First-principles data

With transition-state theory on optB88-vdW//r2SCAN+rVV10, we obtain for the reaction N-H* + SiMe2(C2H4CF3)(NMe2) → N-SiMe2(C2H4CF3)* + HNMe2 (SiMe2(C2H4CF3)(NMe2) = (dimethylamino)dimethyl(3,3,3-trifluoropropyl)silane) on a-Si₃N₄ with 4.3 NH₂/nm² and 4.3 NH/nm² (surface cell area 1.16 nm², p = 10 Pa) (remark: r2SCAN+rVV10 missed its lab check on sticking probabilities; its edge-sharing tetrahedra may be unusually reactive; one patch of a glass that a learned potential made; the slab has a lower form) a log10 of the net rate per site in s⁻¹, ignoring competing reactions (150 °C) of -8.5, a log10 of the net rate per site in s⁻¹, ignoring competing reactions (250 °C) of -7.6, a log10 of the net rate per site in s⁻¹, ignoring competing reactions (350 °C) of -7.0 and a log10 of the net rate per site in s⁻¹, ignoring competing reactions (450 °C) of -6.5. With PBEsol ΔSCF on r2SCAN+rVV10 geometries, we obtain for a C atom (in C13H17HfO; bonded to 3 H and O) of the adsorbed product of the step O-H* + Hf(MeCp)2Me(OMe) → O-Hf(MeCp)2(OMe)* + CH4 on α-cristobalite SiO2(101) with 4.9 single silanols per nm² (coverage 0.61 per nm²) (remark: not checked against measurements; the product may have lower forms) a core-level C 1s binding-energy shift (relative to C bonded to 3 H and O in gaseous Hf(MeCp)2Me(OMe)) of 0.22 eV. With ωB97M-V//ωB97X-D3(BJ), we obtain for gaseous InCl(OMe) (name: chloro(methoxo)indium) a In 5s share of the orbital emptied by vertical ionization of 41 %, a O 2p share of the orbital emptied by vertical ionization of 19 %, a Cl 3p share of the orbital emptied by vertical ionization of 16 %, a In 5p share of the orbital emptied by vertical ionization of 15 %, a share of the orbital emptied by vertical ionization that lies outside the free atoms' occupied shells of 6 % and a root-mean-square radius of the orbital emptied by vertical ionization of 2.0 Å. With PBEsol, we obtain for HfO₂ with the monoclinic P21/c structure, Er acceptors on 6.25% of the cation sublattice, O-site vacancies (1.56%) providing charge compensation (coherent with the (001) plane of the polar phase at 0% biaxial strain, in its own most stable orientation, one SQS supercell (Hf₃₀Er₂O₆₃)) (remark: not checked against measurements) a shortest edge of the pseudocubic cell of 5.032 Å, a middle edge of the pseudocubic cell of 5.240 Å and a longest edge of the pseudocubic cell of 5.287 Å. With PBEsol ΔSCF on r2SCAN+rVV10 geometries, we obtain for OH-terminated m-ZrO₂(1̄11) (4.5 bridging OH nm⁻²) (remark: its lab check passed, but had no case like this; its calibration, in a metal, may not carry over) a core-level Zr 3d5/2 binding energy (interior line, about 5 Å deep, from the vacuum level, calibrated to one measured line) of 185.78 eV. Calculations on an isolated pair of neutral N and Mg atoms (lowest electronic state found, spin-unrestricted) with scalar-relativistic r2SCAN yield a net number of unpaired spins (0.3 Å apart) of 1, a net number of unpaired spins (0.35 Å apart) of 1, a net number of unpaired spins (0.4 Å apart) of 1, a net number of unpaired spins (0.45 Å apart) of 1, a net number of unpaired spins (0.5 Å apart) of 1 and a net number of unpaired spins (0.6 Å apart) of 1. Calculations on an N atom (bonded to C) of intact adsorbed CN on adsorbate-free Cu(111) (surface concentration Γ = 1.14 nm⁻²) with RPBE ΔSCF on r2SCAN+rVV10 geometries (remark: its lab check passed, but had no case like this) yield a core-level N 1s binding energy (from the Fermi level, calibrated to one measured line) of 396.44 eV. Calculations on a Zn atom (bonded to 5 O; 3.23 Å from the defect) at interstitial H (charge -1; as H on metal; nearest metals In at 1.9 Å, In at 1.9 Å, In at 2.8 Å, Zn at 3.0 Å and Zn at 3.2 Å) in amorphous multicomponent oxide with In, Ga and Zn cations in a mole ratio of 5:1:6 with LAK on r2SCAN geometries (remark: such values missed their lab check; a learned potential made the glass; usually not the lowest form at this charge) yield a quadrupole coupling C_Q of ⁶⁷Zn of -19.7 MHz.